Computed values

a dangling bond on a Ge atom back-bonded to two Ge and one Si, near the interface between SiO2 and unstrained Si0.25Ge0.75(001) (0.5 Å into the Si0.25Ge0.75 from interface 2, total charge 0, reaction: Ge-H + H2O → Ge-OH + H2) was studied in RPBE (remark: one path at one site in one model; the products have a lower arrangement; not checked against measurements), where its ΔE of the final state (reference: passivated site alone at q = 0 and free H2O) equals 1.32 eV.
Within r2SCAN, a Si-centred dangling bond with mixed Si₂Ge back-bonding in HfO2/SiO2/Si0.75Ge0.25(001) strained to Si (0.4 Å into the Si0.75Ge0.25 from interface 1, the upper (001) face of Si0.75Ge0.25 against SiO2, total charge 0, reaction: Si-H + H2O → Si-OH + H2) (remark: one path at one site in one model; the products have a lower arrangement; not checked against measurements) is found to have a ΔE of the final state (reference: passivated site alone at q = 0 and free H2O) of -0.16 eV.